First-principles data

formula & case & theory & remark & result \\
\hline
Te-site-doped CdTe (F-43m) with 2.3×10²⁰ P atoms per cm³ (1.56% of that sublattice) & periodically repeated neutral impurity, at the pure host's r2SCAN+rVV10 lattice constants, SOC not included & TASK on r2SCAN geometries & the same calculation in HSE06 missed its lab check & rise of the absorption edge 0.133 eV; optical effective mass of the holes 0.631 m_e; unscreened plasma energy 0.703 eV \\
Te-site-doped CdTe (F-43m) with 4.5×10²⁰ P atoms per cm³ (3.12% of that sublattice) & periodically repeated neutral impurity, at the pure host's r2SCAN+rVV10 lattice constants, SOC not included & HSE06 on r2SCAN geometries & this method missed its lab check & rise of the absorption edge (undoped host with as many holes in rigid bands) 0.262 eV; optical effective mass (undoped host with as many holes in rigid bands) 0.593 m_e; unscreened plasma energy (undoped host with as many holes in rigid bands) 1.02 eV \\